DFT results

Formula; Symmetry; System; Method; Remark; Result
Cd1 Ga1 P1 S1; No. 160; P antisite on the S site; r²SCAN with HSE06 band edges; further charges may be stable; "acceptor ionization energy (0/-) 0.62 eV; E_CBM - E(0/-) 1.51 eV"
orthorhombic perovskite strontium hafnate; No. 62; interstitial O; r²SCAN with HSE06 band edges; further charges may be stable; "E(2+/+) - E_VBM 0.21 eV; E_CBM - E(2+/+) 5.65 eV; E(+/0) - E_VBM 0.81 eV; donor ionization energy (+/0) 5.04 eV; E(0/2-) - E_VBM 2.74 eV; E_CBM - E(0/2-) 3.12 eV"
zinc hexafluorotitanate; No. 148; F vacancy; r²SCAN with HSE06 band edges; -; "E(+/0) - E_VBM 5.48 eV; donor ionization energy (+/0) 1.06 eV; acceptor ionization energy (0/-) 6.33 eV; E_CBM - E(0/-) 0.22 eV"
wurtzite aluminum nitride; -; interstitial N; HSE; -; "E(3+/2+) - E_VBM 0.10 eV; E_CBM - E(3+/2+) 5.50 eV; E(2+/+) - E_VBM 0.52 eV; E_CBM - E(2+/+) 5.08 eV; E(+/0) - E_VBM 2.23 eV; donor ionization energy (+/0) 3.37 eV"